Simulation summary

Crystal  Space group  Functional  Remark  Result
Sc4Mg5Co2  P2/m  DFT (r2SCAN)  -  plasma energy ħω_p 2.42 eV; Fermi-surface rms average of vF 2.57 ×10⁵ m/s; electrical resistivity times electron MFP 24.4 ×10⁻¹⁶ Ω m²; lowest Drude plasma frequency 1.94 eV; highest plasma frequency ωp in any direction 2.86 eV; product of resistivity and electron mean free path along the most favourable axis 18.3 ×10⁻¹⁶ Ω m²
KZn2NpCl8  R-3  r2SCAN+U  -  average net Bader charge per K atom 0.92 e; average net Bader charge per Zn atom 1.18 e; average net Bader charge per Np atom 2.15 e; average net Bader charge per Cl atom -0.68 e
weberite Na2NiGaF7  -  hybrid DFT (HSE06)  -  theoretical Eg (direct) 5.91 eV
RhPdPt2  P4/mmm  DFT (r2SCAN)  -  electron occupation of the 4d subshell per rhodium atom 8.1; normalized first moment of the occupied Rh 4d projected density of states about EF -2.92 eV; electron occupation of the 4d subshell per palladium atom 9.2; normalized first moment of the occupied Pd 4d projected density of states about EF -2.76 eV; electron occupation of the 5d subshell per platinum atom 8.9; normalized first moment of the occupied Pt 5d projected density of states about EF -3.41 eV
WMoTeSe2S  P3m1  r2SCAN+rVV10  -  bulk modulus 51 GPa
BaAg2InGa  Imm2  DFT (r2SCAN)  -  electron occupation of the 5p subshell per barium atom 6.0; normalized first moment of the occupied Ba 5p projected density of states about EF -13.78 eV; electron occupation of the 4d subshell per silver atom 9.8; normalized first moment of the occupied Ag 4d projected density of states about EF -4.90 eV; electron occupation of the 5s subshell per indium atom 1.3; normalized first moment of the occupied In 5s projected density of states about EF -5.48 eV
Cu3Au-type HfRh3  -  DFT (r2SCAN)  -  Im ε_inter at ħω = 3 eV 25; Im ε_inter at ħω = 5 eV 12
Mg7Rh2In2  Immm  DFT (r2SCAN)  metallic, and in good metals electrons carry most of the heat  Pugh's ductility index (B/G) 2.32; compressional wave velocity 4.51 km s⁻¹; shear wave velocity 2.36 km s⁻¹; mean acoustic wave velocity 2.64 km s⁻¹; Debye temperature θD 291 K; minimum lattice contribution to the thermal conductivity 0.70 W m⁻¹ K⁻¹
Ba2Zn3In4Sn  P-4m2  DFT (r2SCAN)  -  shortest Zn–In distance 2.70 Å; shortest In–Sn distance 2.91 Å; shortest Ba–In distance 3.61 Å
LiBaYCl6  P-31c  r2SCAN+rVV10  -  mean atoms-in-molecules (AIM) basin volume for Li 3.7 Å³; mean atoms-in-molecules (AIM) basin volume for Ba 28.0 Å³; mean atoms-in-molecules (AIM) basin volume for Y 13.9 Å³; mean atoms-in-molecules (AIM) basin volume for Cl 34.8 Å³
Y2In2Al  C2/m  DFT (r2SCAN)  -  mean atoms-in-molecules (AIM) basin volume for Y 18.5 Å³; mean atoms-in-molecules (AIM) basin volume for In 33.6 Å³; mean atoms-in-molecules (AIM) basin volume for Al 21.7 Å³
TlAgMnCl4  P2_1/m  r2SCAN+U+rVV10  -  VB1–VB2 splitting in the spin channel of the VBM 0.14 eV
BiCuO2  Immm  DFT (r2SCAN)  -  electron effective mass along c 0.32 m_0; effective mass of electrons along the crystallographic b axis 0.41 m_0; electron effective mass along a 0.50 m_0
Ta3V2Ru  P4/mmm  DFT (r2SCAN)  -  average net Bader charge per Ta atom 0.22 e; average net Bader charge per V atom 0.31 e; average net Bader charge per Ru atom -1.29 e
La4Zn3O9  Pnma  hybrid DFT (HSE06)  -  theoretical VBM–CBM gap 3.4 eV
Sc2HgTl  Fm-3m  DFT (r2SCAN)  -  total DOS at the Fermi energy calculated with SOC 0.64 per eV per atom